formula, theory, remark, result
P63/mmc MnTe(0001) on I4/mmm Ba2ZrS4(110), r²SCAN+rVV10, -, work of separation (WoS) 0.97 J m-2; shortest interatomic distance across the interface 2.49 Å; interface dipole potential step ΔV 0.92 eV
Sb2S3(100) [Pnma] with a ScNiBi(110) [F-43m] overlayer, r²SCAN+rVV10 with HSE06 band edges, -, barrier height for holes going from the film to the substrate 1.13 eV; barrier height for electrons going from the substrate to the film -0.45 eV
interface of InGaP (In content 25%) with GaP grown on GaP(110), HSE06 + spin-orbit coupling, -, barrier height for electrons going from the first layer to the second layer 0.244 eV; barrier height for holes going from the first layer to the second layer 0.176 eV; calculated band gap Eg of the first layer 1.799 eV; calculated band gap Eg of the second layer 2.218 eV
film of Nb2Se(001) [C2/m] on InP(110) [F-43m], r²SCAN+rVV10, this method failed a lab check: work of separation, work of separation (WoS) 0.74 J m-2